C22H4F8O2 (P-1) by r2SCAN+rVV10 → C24 2.3 GPa, C25 -3.9 GPa, C26 -2.8 GPa, C34 7.2 GPa, C35 16.2 GPa, C36 -1.7 GPa